formula, symmetry, functional, bulk modulus K [GPa]
LiBeB, P2₁/m, DFT-PBE, 55
Nb4N3H2, P-3m1, DFT (r2SCAN), 274
Y₃C₆S₂, P3̄m1, DFT (r2SCAN), 128
EuMnSi, P4/nmm, DFT (r2SCAN), 52
NaTl₂InF₆, Fm3̄m, r2SCAN+rVV10, 53
Ti2ReIr, Fm-3m, DFT (r2SCAN), 251
BaGa₂As₂, P2₁/c, r2SCAN+rVV10, 45
PrCoGe, I41md, DFT-PBE, 97
CrTiF₆, P1̄, r2SCAN+U, 32
K2PtSiS4, I4/mcm, DFT (r2SCAN), 33
MgTi₂O₂, R3̄m, DFT (r2SCAN), 185
rutile-type ReO₂, -, DFT-PBE, 298